Relaxed structures from a DFT study of Rh(cyclo[C(CHCH3)CHCHCHCH])(cod) adsorbed on Rh(100)

They can include metastable forms and reference structures, such as a clean host or a free molecule. Learned potentials proposed many of the starting structures, and made any amorphous part.

A slab (C15H20Rh126), relaxed in rev-vdW-DF2 with the first 75 atoms held:
161
Lattice="13.4753 0 0 0 13.4753 0 0 0 27.5" pbc="T T F"
Rh 0 0 6
Rh 2.695 0 6
Rh 5.39 0 6
Rh 8.085 0 6
Rh 10.78 0 6
Rh 0 2.695 6
Rh 2.695 2.695 6
Rh 5.39 2.695 6
Rh 8.085 2.695 6
Rh 10.78 2.695 6
Rh 0 5.39 6
Rh 2.695 5.39 6
Rh 5.39 5.39 6
Rh 8.085 5.39 6
Rh 10.78 5.39 6
Rh 0 8.085 6
Rh 2.695 8.085 6
Rh 5.39 8.085 6
Rh 8.085 8.085 6
Rh 10.78 8.085 6
Rh 0 10.78 6
Rh 2.695 10.78 6
Rh 5.39 10.78 6
Rh 8.085 10.78 6
Rh 10.78 10.78 6
Rh 1.348 1.348 7.906
Rh 4.043 1.348 7.906
Rh 6.738 1.348 7.906
Rh 9.433 1.348 7.906
Rh 12.128 1.348 7.906
Rh 1.348 4.043 7.906
Rh 4.043 4.043 7.906
Rh 6.738 4.043 7.906
Rh 9.433 4.043 7.906
Rh 12.128 4.043 7.906
Rh 1.348 6.738 7.906
Rh 4.043 6.738 7.906
Rh 6.738 6.738 7.906
Rh 9.433 6.738 7.906
Rh 12.128 6.738 7.906
Rh 1.348 9.433 7.906
Rh 4.043 9.433 7.906
Rh 6.738 9.433 7.906
Rh 9.433 9.433 7.906
Rh 12.128 9.433 7.906
Rh 1.348 12.128 7.906
Rh 4.043 12.128 7.906
Rh 6.738 12.128 7.906
Rh 9.433 12.128 7.906
Rh 12.128 12.128 7.906
Rh 0 0 9.811
Rh 2.695 0 9.811
Rh 5.39 0 9.811
Rh 8.085 0 9.811
Rh 10.78 0 9.811
Rh 0 2.695 9.811
Rh 2.695 2.695 9.811
Rh 5.39 2.695 9.811
Rh 8.085 2.695 9.811
Rh 10.78 2.695 9.811
Rh 0 5.39 9.811
Rh 2.695 5.39 9.811
Rh 5.39 5.39 9.811
Rh 8.085 5.39 9.811
Rh 10.78 5.39 9.811
Rh 0 8.085 9.811
Rh 2.695 8.085 9.811
Rh 5.39 8.085 9.811
Rh 8.085 8.085 9.811
Rh 10.78 8.085 9.811
Rh 0 10.78 9.811
Rh 2.695 10.78 9.811
Rh 5.39 10.78 9.811
Rh 8.085 10.78 9.811
Rh 10.78 10.78 9.811
Rh 4.042 1.347 11.729
Rh 12.125 1.343 11.745
Rh 1.348 1.352 11.733
Rh 6.735 1.351 11.72
Rh 9.434 1.353 11.736
Rh 1.349 4.036 11.729
Rh 4.043 4.043 11.727
Rh 6.74 4.045 11.718
Rh 9.438 4.036 11.742
Rh 12.12 4.029 11.742
Rh 1.353 6.736 11.718
Rh 4.045 6.735 11.724
Rh 6.737 6.744 11.728
Rh 12.123 6.746 11.731
Rh 9.438 6.75 11.74
Rh 1.348 9.428 11.724
Rh 4.045 9.433 11.723
Rh 6.742 9.433 11.745
Rh 9.431 9.435 11.738
Rh 12.119 9.428 11.748
Rh 1.354 12.125 11.715
Rh 4.048 12.129 11.726
Rh 6.747 12.118 11.738
Rh 9.438 12.127 11.745
Rh 12.131 12.118 11.724
Rh 5.394 2.702 13.549
Rh 0.01 5.399 13.54
Rh 8.075 5.394 13.54
Rh 10.789 5.387 13.532
Rh 0.032 8.079 13.545
Rh 5.376 8.077 13.55
Rh 0.012 10.784 13.547
Rh 5.361 10.783 13.548
Rh 0.016 13.45 13.538
Rh 5.393 0 13.55
Rh 8.056 0.012 13.579
Rh 0.033 2.7 13.582
Rh 2.71 2.696 13.557
Rh 8.056 2.741 13.573
Rh 2.697 5.391 13.555
Rh 5.394 5.39 13.556
Rh 2.704 8.083 13.553
Rh 8.095 8.089 13.605
Rh 2.688 10.78 13.554
Rh 10.778 10.771 13.609
Rh 2.698 13.471 13.555
Rh 10.774 13.455 13.582
Rh 10.836 2.733 13.708
Rh 10.822 8.053 13.714
Rh 8.049 10.818 13.679
Rh 9.319 1.297 15.356
H 12.797 2.656 15.492
H 11.894 0.488 15.565
C 8.562 8.596 15.612
C 10.021 8.858 15.631
C 10.236 10.323 15.625
C 11.666 2.606 15.677
C 7.907 9.902 15.709
C 8.903 10.93 15.715
H 9.518 4.734 15.788
C 11.012 7.855 15.848
C 11.28 1.244 16.113
H 10.612 6.867 16.112
H 12.761 9.126 16.117
H 6.885 10.026 16.069
H 8.743 11.947 16.082
H 11.803 4.67 16.239
H 13.089 7.375 16.204
H 8.166 7.727 16.153
H 11.08 10.755 16.177
H 7.761 3.272 16.333
C 12.355 8.16 16.455
C 11.276 3.763 16.586
C 8.765 2.964 16.658
C 9.768 4.093 16.661
C 8.858 1.776 17.408
C 11.189 0.834 17.584
H 7.922 1.233 17.594
H 11.673 3.552 17.598
H 9.587 4.722 17.557
H 12.278 8.191 17.559
H 11.065 13.214 17.604
H 12.155 1.042 18.086
C 10.018 1.484 18.342
H 10.34 2.418 18.828
H 9.684 0.815 19.149

A slab (C15H20Rh126), relaxed in rev-vdW-DF2 with the first 75 atoms held:
161
Lattice="13.4753 0 0 0 13.4753 0 0 0 27.5" pbc="T T F"
Rh 0 0 6
Rh 2.695 0 6
Rh 5.39 0 6
Rh 8.085 0 6
Rh 10.78 0 6
Rh 0 2.695 6
Rh 2.695 2.695 6
Rh 5.39 2.695 6
Rh 8.085 2.695 6
Rh 10.78 2.695 6
Rh 0 5.39 6
Rh 2.695 5.39 6
Rh 5.39 5.39 6
Rh 8.085 5.39 6
Rh 10.78 5.39 6
Rh 0 8.085 6
Rh 2.695 8.085 6
Rh 5.39 8.085 6
Rh 8.085 8.085 6
Rh 10.78 8.085 6
Rh 0 10.78 6
Rh 2.695 10.78 6
Rh 5.39 10.78 6
Rh 8.085 10.78 6
Rh 10.78 10.78 6
Rh 1.348 1.348 7.906
Rh 4.043 1.348 7.906
Rh 6.738 1.348 7.906
Rh 9.433 1.348 7.906
Rh 12.128 1.348 7.906
Rh 1.348 4.043 7.906
Rh 4.043 4.043 7.906
Rh 6.738 4.043 7.906
Rh 9.433 4.043 7.906
Rh 12.128 4.043 7.906
Rh 1.348 6.738 7.906
Rh 4.043 6.738 7.906
Rh 6.738 6.738 7.906
Rh 9.433 6.738 7.906
Rh 12.128 6.738 7.906
Rh 1.348 9.433 7.906
Rh 4.043 9.433 7.906
Rh 6.738 9.433 7.906
Rh 9.433 9.433 7.906
Rh 12.128 9.433 7.906
Rh 1.348 12.128 7.906
Rh 4.043 12.128 7.906
Rh 6.738 12.128 7.906
Rh 9.433 12.128 7.906
Rh 12.128 12.128 7.906
Rh 0 0 9.811
Rh 2.695 0 9.811
Rh 5.39 0 9.811
Rh 8.085 0 9.811
Rh 10.78 0 9.811
Rh 0 2.695 9.811
Rh 2.695 2.695 9.811
Rh 5.39 2.695 9.811
Rh 8.085 2.695 9.811
Rh 10.78 2.695 9.811
Rh 0 5.39 9.811
Rh 2.695 5.39 9.811
Rh 5.39 5.39 9.811
Rh 8.085 5.39 9.811
Rh 10.78 5.39 9.811
Rh 0 8.085 9.811
Rh 2.695 8.085 9.811
Rh 5.39 8.085 9.811
Rh 8.085 8.085 9.811
Rh 10.78 8.085 9.811
Rh 0 10.78 9.811
Rh 2.695 10.78 9.811
Rh 5.39 10.78 9.811
Rh 8.085 10.78 9.811
Rh 10.78 10.78 9.811
Rh 4.043 1.345 11.719
Rh 6.743 1.35 11.733
Rh 9.447 1.341 11.723
Rh 1.341 1.352 11.736
Rh 1.34 4.041 11.746
Rh 4.044 4.045 11.729
Rh 6.741 4.042 11.733
Rh 12.127 4.042 11.74
Rh 1.345 6.739 11.732
Rh 4.035 6.748 11.712
Rh 6.737 6.736 11.734
Rh 9.445 6.73 11.739
Rh 12.128 6.735 11.745
Rh 1.351 9.434 11.725
Rh 4.044 9.435 11.73
Rh 6.738 9.434 11.733
Rh 9.43 9.431 11.729
Rh 12.127 9.432 11.724
Rh 1.351 12.128 11.725
Rh 4.046 12.124 11.726
Rh 6.74 12.126 11.733
Rh 9.433 12.127 11.725
Rh 12.131 12.13 11.727
Rh 12.133 1.356 11.752
Rh 9.435 4.036 11.751
Rh 2.72 2.688 13.54
Rh 2.711 5.399 13.546
Rh 10.777 8.116 13.548
Rh 0.008 13.446 13.549
Rh 5.389 0 13.55
Rh 8.093 0.01 13.553
Rh 5.359 2.672 13.576
Rh 8.071 2.693 13.591
Rh 10.786 2.697 13.616
Rh -0.001 5.386 13.6
Rh 5.382 5.401 13.579
Rh 8.068 5.396 13.574
Rh 0.007 8.103 13.55
Rh 2.696 8.082 13.557
Rh 5.382 8.079 13.552
Rh 8.085 8.084 13.557
Rh 0.002 10.772 13.555
Rh 2.695 10.781 13.557
Rh 5.39 10.78 13.558
Rh 8.089 10.782 13.558
Rh 10.781 10.788 13.557
Rh 2.706 13.473 13.551
Rh 10.773 13.465 13.552
Rh 0.038 2.66 13.706
Rh 10.747 5.427 13.676
Rh 6.712 4.013 15.394
C 11.285 3.238 15.626
C 12.748 3.47 15.63
C 12.99 4.932 15.612
C 10.66 4.562 15.714
C 11.677 5.571 15.706
C 0.288 2.489 15.839
H 12.518 0.724 16.122
H 6.773 1.379 16.079
H 1.279 2.897 16.081
H 9.641 4.712 16.069
H 4.353 5.18 16.093
H 0.381 5.341 16.148
H 11.54 6.591 16.065
H 0.8 0.423 16.203
H 10.868 2.385 16.177
H 6.319 6.495 16.378
C 0.005 1.145 16.453
H 4.485 1.829 16.563
C 6.551 2.261 16.693
C 5.131 4.756 16.743
H 8.628 2.697 16.77
C 6.296 5.53 16.902
C 7.646 3.029 17.127
C 5.173 2.267 17.306
H 13.452 1.228 17.557
H 3.561 3.657 17.697
C 4.663 3.671 17.695
H 8.223 5.914 17.698
C 7.306 5.388 18.014
H 5.149 1.592 18.185
C 7.651 3.923 18.353
H 4.966 3.925 18.723
H 8.649 3.889 18.817
H 6.953 5.92 18.919
H 6.953 3.526 19.104

A slab (C15H20Rh126), relaxed in rev-vdW-DF2 with the first 75 atoms held:
161
Lattice="13.4753 0 0 0 13.4753 0 0 0 27.5" pbc="T T F"
Rh 0 0 6
Rh 2.695 0 6
Rh 5.39 0 6
Rh 8.085 0 6
Rh 10.78 0 6
Rh 0 2.695 6
Rh 2.695 2.695 6
Rh 5.39 2.695 6
Rh 8.085 2.695 6
Rh 10.78 2.695 6
Rh 0 5.39 6
Rh 2.695 5.39 6
Rh 5.39 5.39 6
Rh 8.085 5.39 6
Rh 10.78 5.39 6
Rh 0 8.085 6
Rh 2.695 8.085 6
Rh 5.39 8.085 6
Rh 8.085 8.085 6
Rh 10.78 8.085 6
Rh 0 10.78 6
Rh 2.695 10.78 6
Rh 5.39 10.78 6
Rh 8.085 10.78 6
Rh 10.78 10.78 6
Rh 1.348 1.348 7.906
Rh 4.043 1.348 7.906
Rh 6.738 1.348 7.906
Rh 9.433 1.348 7.906
Rh 12.128 1.348 7.906
Rh 1.348 4.043 7.906
Rh 4.043 4.043 7.906
Rh 6.738 4.043 7.906
Rh 9.433 4.043 7.906
Rh 12.128 4.043 7.906
Rh 1.348 6.738 7.906
Rh 4.043 6.738 7.906
Rh 6.738 6.738 7.906
Rh 9.433 6.738 7.906
Rh 12.128 6.738 7.906
Rh 1.348 9.433 7.906
Rh 4.043 9.433 7.906
Rh 6.738 9.433 7.906
Rh 9.433 9.433 7.906
Rh 12.128 9.433 7.906
Rh 1.348 12.128 7.906
Rh 4.043 12.128 7.906
Rh 6.738 12.128 7.906
Rh 9.433 12.128 7.906
Rh 12.128 12.128 7.906
Rh 0 0 9.811
Rh 2.695 0 9.811
Rh 5.39 0 9.811
Rh 8.085 0 9.811
Rh 10.78 0 9.811
Rh 0 2.695 9.811
Rh 2.695 2.695 9.811
Rh 5.39 2.695 9.811
Rh 8.085 2.695 9.811
Rh 10.78 2.695 9.811
Rh 0 5.39 9.811
Rh 2.695 5.39 9.811
Rh 5.39 5.39 9.811
Rh 8.085 5.39 9.811
Rh 10.78 5.39 9.811
Rh 0 8.085 9.811
Rh 2.695 8.085 9.811
Rh 5.39 8.085 9.811
Rh 8.085 8.085 9.811
Rh 10.78 8.085 9.811
Rh 0 10.78 9.811
Rh 2.695 10.78 9.811
Rh 5.39 10.78 9.811
Rh 8.085 10.78 9.811
Rh 10.78 10.78 9.811
Rh 1.354 1.334 11.715
Rh 4.048 1.35 11.718
Rh 6.734 1.348 11.723
Rh 9.421 1.34 11.717
Rh 12.123 1.36 11.732
Rh 1.341 4.036 11.742
Rh 4.045 4.044 11.724
Rh 6.737 4.042 11.725
Rh 9.444 4.03 11.745
Rh 12.131 4.047 11.747
Rh 1.346 6.739 11.733
Rh 4.045 6.742 11.724
Rh 6.739 6.74 11.728
Rh 9.434 6.731 11.731
Rh 12.132 6.73 11.748
Rh 1.343 9.447 11.741
Rh 4.042 9.437 11.729
Rh 6.736 9.43 11.728
Rh 9.432 9.434 11.726
Rh 12.134 9.444 11.738
Rh 1.344 12.132 11.742
Rh 4.044 12.127 11.728
Rh 6.737 12.126 11.726
Rh 9.433 12.135 11.73
Rh 12.126 12.138 11.75
Rh 2.714 0.015 13.541
Rh 8.068 0.001 13.546
Rh 2.704 2.69 13.548
Rh 2.718 5.393 13.543
Rh 8.074 5.39 13.549
Rh 10.763 10.761 13.54
Rh 0.018 0.039 13.636
Rh 5.389 0.003 13.556
Rh 10.737 0.003 13.639
Rh 0.03 2.7 13.579
Rh 5.389 2.693 13.555
Rh 8.074 2.688 13.552
Rh 10.748 2.695 13.61
Rh 0.015 5.427 13.626
Rh 5.394 5.39 13.553
Rh 10.764 5.393 13.598
Rh 0.007 8.107 13.553
Rh 2.693 8.082 13.555
Rh 5.388 8.085 13.557
Rh 8.09 8.084 13.558
Rh 10.778 8.088 13.553
Rh 2.708 10.776 13.557
Rh 5.395 10.783 13.555
Rh 8.079 10.779 13.553
Rh 0.011 10.817 13.662
Rh 12.175 3.867 15.428
H 0.985 5.587 15.539
C 12.74 12.77 15.614
C 11.27 12.906 15.608
C 13.294 0.637 15.729
C 10.942 0.828 15.737
C 13.403 11.472 15.718
H 9.814 5.348 15.879
H 11.201 7.293 15.854
C 12.182 1.6 15.998
H 1.996 12.121 15.966
H 10.624 12.098 15.969
H 0.815 0.823 16.136
H 9.979 1.165 16.122
H 12.706 10.693 16.075
C 0.14 5.339 16.233
H 1.711 10.403 16.34
C 10.773 5.285 16.423
H 13.406 7.456 16.431
C 1.274 11.41 16.407
H 1.143 3.473 16.545
C 11.432 6.615 16.704
C 0.298 4.087 16.881
C 12.963 6.549 16.878
H 12.207 1.973 17.03
H 10.181 3.376 17.183
C 10.964 4.141 17.227
H 1.172 11.662 17.481
H 10.959 7.08 17.592
H 13.234 6.565 17.948
C 13.284 3.811 18.284
H 13.435 2.741 18.497
C 11.799 4.185 18.501
H 11.728 5.195 18.935
H 0.447 4.347 19.012
H 11.359 3.505 19.245

A slab (C15H20Rh126), relaxed in rev-vdW-DF2 with the first 75 atoms held:
161
Lattice="13.4753 0 0 0 13.4753 0 0 0 27.5" pbc="T T F"
Rh 0 0 6
Rh 2.695 0 6
Rh 5.39 0 6
Rh 8.085 0 6
Rh 10.78 0 6
Rh 0 2.695 6
Rh 2.695 2.695 6
Rh 5.39 2.695 6
Rh 8.085 2.695 6
Rh 10.78 2.695 6
Rh 0 5.39 6
Rh 2.695 5.39 6
Rh 5.39 5.39 6
Rh 8.085 5.39 6
Rh 10.78 5.39 6
Rh 0 8.085 6
Rh 2.695 8.085 6
Rh 5.39 8.085 6
Rh 8.085 8.085 6
Rh 10.78 8.085 6
Rh 0 10.78 6
Rh 2.695 10.78 6
Rh 5.39 10.78 6
Rh 8.085 10.78 6
Rh 10.78 10.78 6
Rh 1.348 1.348 7.906
Rh 4.043 1.348 7.906
Rh 6.738 1.348 7.906
Rh 9.433 1.348 7.906
Rh 12.128 1.348 7.906
Rh 1.348 4.043 7.906
Rh 4.043 4.043 7.906
Rh 6.738 4.043 7.906
Rh 9.433 4.043 7.906
Rh 12.128 4.043 7.906
Rh 1.348 6.738 7.906
Rh 4.043 6.738 7.906
Rh 6.738 6.738 7.906
Rh 9.433 6.738 7.906
Rh 12.128 6.738 7.906
Rh 1.348 9.433 7.906
Rh 4.043 9.433 7.906
Rh 6.738 9.433 7.906
Rh 9.433 9.433 7.906
Rh 12.128 9.433 7.906
Rh 1.348 12.128 7.906
Rh 4.043 12.128 7.906
Rh 6.738 12.128 7.906
Rh 9.433 12.128 7.906
Rh 12.128 12.128 7.906
Rh 0 0 9.811
Rh 2.695 0 9.811
Rh 5.39 0 9.811
Rh 8.085 0 9.811
Rh 10.78 0 9.811
Rh 0 2.695 9.811
Rh 2.695 2.695 9.811
Rh 5.39 2.695 9.811
Rh 8.085 2.695 9.811
Rh 10.78 2.695 9.811
Rh 0 5.39 9.811
Rh 2.695 5.39 9.811
Rh 5.39 5.39 9.811
Rh 8.085 5.39 9.811
Rh 10.78 5.39 9.811
Rh 0 8.085 9.811
Rh 2.695 8.085 9.811
Rh 5.39 8.085 9.811
Rh 8.085 8.085 9.811
Rh 10.78 8.085 9.811
Rh 0 10.78 9.811
Rh 2.695 10.78 9.811
Rh 5.39 10.78 9.811
Rh 8.085 10.78 9.811
Rh 10.78 10.78 9.811
Rh 1.339 1.35 11.73
Rh 4.039 1.347 11.724
Rh 6.747 1.342 11.739
Rh 1.353 4.043 11.72
Rh 4.044 4.044 11.727
Rh 6.74 4.035 11.726
Rh 9.44 4.028 11.746
Rh 12.12 4.032 11.739
Rh 1.352 6.743 11.722
Rh 4.043 6.736 11.726
Rh 6.736 6.739 11.721
Rh 9.44 6.742 11.725
Rh 12.127 6.751 11.731
Rh 1.357 9.431 11.72
Rh 4.048 9.433 11.726
Rh 6.744 9.442 11.734
Rh 9.434 9.425 11.73
Rh 12.135 9.426 11.726
Rh 1.35 12.134 11.716
Rh 4.039 12.129 11.726
Rh 6.727 12.126 11.723
Rh 9.426 12.135 11.735
Rh 12.121 12.133 11.732
Rh 9.443 1.344 11.767
Rh 12.097 1.341 11.779
Rh 0.023 2.7 13.547
Rh 5.383 2.698 13.549
Rh 0.013 5.4 13.54
Rh 8.074 5.394 13.539
Rh 10.797 5.42 13.534
Rh 8.074 8.06 13.534
Rh 0.039 10.785 13.529
Rh 5.366 13.473 13.55
Rh 2.685 -0.001 13.557
Rh 8.028 0.006 13.597
Rh 2.702 2.696 13.555
Rh 8.065 2.71 13.592
Rh 2.695 5.39 13.554
Rh 5.391 5.389 13.556
Rh 0.015 8.083 13.554
Rh 2.701 8.087 13.554
Rh 5.387 8.083 13.552
Rh 8.068 10.748 13.636
Rh 2.7 10.782 13.554
Rh 5.381 10.78 13.55
Rh 10.849 10.75 13.579
Rh 13.471 13.466 13.557
Rh 10.779 8.084 13.662
Rh 10.723 13.393 13.706
Rh 10.848 2.814 13.752
Rh 9.42 1.418 15.448
C 8.582 11.789 15.546
H 12.432 3.477 15.603
H 8.783 4.986 15.627
C 10.15 10.011 15.613
C 8.712 10.349 15.606
C 10.894 11.258 15.642
C 9.952 12.403 15.574
C 10.664 8.652 15.741
C 11.37 3.215 15.84
H 7.37 3.154 16.001
H 11.004 5.321 16.037
H 12.795 9.064 15.988
H 11.908 11.361 16.033
H 7.743 12.302 16.021
H 12.008 1.203 16.068
H 9.885 7.952 16.086
H 7.982 9.697 16.097
C 11.235 1.892 16.447
C 8.377 3.068 16.442
H 12.311 7.406 16.41
C 11.992 8.457 16.444
H 10.082 13.162 16.393
C 9.116 4.382 16.508
C 10.663 4.377 16.512
C 8.58 2.005 17.346
H 8.754 4.949 17.388
H 7.743 1.314 17.505
H 11.916 8.755 17.509
H 11.032 4.428 17.557
C 11.012 1.685 17.944
H 11.154 0.611 18.148
C 9.618 2.104 18.448
H 11.809 2.208 18.508
H 9.642 3.139 18.828
H 9.325 1.47 19.297

A slab (C15H20Rh126), relaxed in rev-vdW-DF2 with the first 75 atoms held:
161
Lattice="13.4753 0 0 0 13.4753 0 0 0 27.5" pbc="T T F"
Rh 0 0 6
Rh 2.695 0 6
Rh 5.39 0 6
Rh 8.085 0 6
Rh 10.78 0 6
Rh 0 2.695 6
Rh 2.695 2.695 6
Rh 5.39 2.695 6
Rh 8.085 2.695 6
Rh 10.78 2.695 6
Rh 0 5.39 6
Rh 2.695 5.39 6
Rh 5.39 5.39 6
Rh 8.085 5.39 6
Rh 10.78 5.39 6
Rh 0 8.085 6
Rh 2.695 8.085 6
Rh 5.39 8.085 6
Rh 8.085 8.085 6
Rh 10.78 8.085 6
Rh 0 10.78 6
Rh 2.695 10.78 6
Rh 5.39 10.78 6
Rh 8.085 10.78 6
Rh 10.78 10.78 6
Rh 1.348 1.348 7.906
Rh 4.043 1.348 7.906
Rh 6.738 1.348 7.906
Rh 9.433 1.348 7.906
Rh 12.128 1.348 7.906
Rh 1.348 4.043 7.906
Rh 4.043 4.043 7.906
Rh 6.738 4.043 7.906
Rh 9.433 4.043 7.906
Rh 12.128 4.043 7.906
Rh 1.348 6.738 7.906
Rh 4.043 6.738 7.906
Rh 6.738 6.738 7.906
Rh 9.433 6.738 7.906
Rh 12.128 6.738 7.906
Rh 1.348 9.433 7.906
Rh 4.043 9.433 7.906
Rh 6.738 9.433 7.906
Rh 9.433 9.433 7.906
Rh 12.128 9.433 7.906
Rh 1.348 12.128 7.906
Rh 4.043 12.128 7.906
Rh 6.738 12.128 7.906
Rh 9.433 12.128 7.906
Rh 12.128 12.128 7.906
Rh 0 0 9.811
Rh 2.695 0 9.811
Rh 5.39 0 9.811
Rh 8.085 0 9.811
Rh 10.78 0 9.811
Rh 0 2.695 9.811
Rh 2.695 2.695 9.811
Rh 5.39 2.695 9.811
Rh 8.085 2.695 9.811
Rh 10.78 2.695 9.811
Rh 0 5.39 9.811
Rh 2.695 5.39 9.811
Rh 5.39 5.39 9.811
Rh 8.085 5.39 9.811
Rh 10.78 5.39 9.811
Rh 0 8.085 9.811
Rh 2.695 8.085 9.811
Rh 5.39 8.085 9.811
Rh 8.085 8.085 9.811
Rh 10.78 8.085 9.811
Rh 0 10.78 9.811
Rh 2.695 10.78 9.811
Rh 5.39 10.78 9.811
Rh 8.085 10.78 9.811
Rh 10.78 10.78 9.811
Rh 4.045 1.335 11.725
Rh 6.74 1.344 11.739
Rh 9.433 1.348 11.716
Rh 12.13 1.349 11.722
Rh 1.353 4.04 11.736
Rh 9.437 4.046 11.721
Rh 12.135 4.039 11.726
Rh 4.048 4.051 11.727
Rh 6.749 4.051 11.728
Rh 1.346 6.735 11.717
Rh 4.045 6.742 11.716
Rh 6.739 6.743 11.724
Rh 9.427 6.737 11.722
Rh 12.125 6.731 11.72
Rh 1.338 9.448 11.741
Rh 4.035 9.444 11.726
Rh 6.734 9.442 11.729
Rh 9.429 9.437 11.734
Rh 12.118 9.425 11.72
Rh 9.434 12.118 11.736
Rh 12.133 12.127 11.741
Rh 1.355 1.334 11.757
Rh 1.353 12.122 11.751
Rh 4.024 12.136 11.768
Rh 6.718 12.143 11.754
Rh 10.78 0.023 13.547
Rh 8.117 2.701 13.545
Rh 2.693 5.413 13.548
Rh 5.392 5.417 13.544
Rh 2.706 8.08 13.537
Rh 10.766 8.059 13.54
Rh 13.471 8.059 13.528
Rh 8.115 0.002 13.551
Rh 2.74 2.708 13.587
Rh 5.407 2.716 13.559
Rh 10.783 2.697 13.553
Rh 13.458 2.7 13.557
Rh 0.002 5.387 13.554
Rh 8.089 5.394 13.554
Rh 10.785 5.383 13.553
Rh 5.387 8.091 13.556
Rh 8.076 8.087 13.556
Rh 2.679 10.755 13.604
Rh 5.374 10.759 13.558
Rh 8.067 10.782 13.56
Rh 10.74 10.77 13.598
Rh -0.001 13.462 13.576
Rh 2.696 0.037 13.705
Rh 5.421 0 13.677
Rh 13.401 10.75 13.659
H 11.271 10.757 15.415
Rh 1.322 12.107 15.514
H 0.564 2.006 15.63
C 3.472 2.323 15.555
C 4.949 2.384 15.58
H 1.001 8.469 15.589
C 12.432 10.722 15.564
C 4.331 0.111 15.702
C 3.084 0.895 15.702
C 5.452 1.009 15.662
H 12.28 12.852 15.791
H 12.178 8.606 15.924
H 6.44 0.771 16.059
H 2.909 3.092 16.098
H 5.461 3.201 16.1
H 4.377 12.576 16.109
H 2.75 9.895 16.198
C 12.824 11.992 16.232
C 12.716 9.462 16.373
C 1.89 0.486 16.477
C 0.733 9.094 16.474
C 0.823 1.554 16.617
C 1.757 10.199 16.559
H 13.365 1.172 17.044
H 1.167 2.383 17.263
H 0.88 8.423 17.345
H 12.282 9.59 17.382
H 2.199 0.138 17.475
C 1.72 11.249 17.492
H 2.685 11.646 17.824
C 12.803 12.068 17.762
H 12.756 13.129 18.043
H 11.861 11.622 18.135
C 0.554 11.431 18.447
H 0.294 10.449 18.879
H 0.869 12.058 19.293
